## Ca3Mg7Zn4 [C2/m]
r2SCAN results
interband contribution to ε2 at 0.5 eV: 122
interband contribution to ε2 at 0.75 eV: 63
interband contribution to ε2 at 1 eV: 39
interband contribution to ε2 at 1.25 eV: 27
interband contribution to ε2 at 1.5 eV: 17
interband contribution to ε2 at 2 eV: 9.1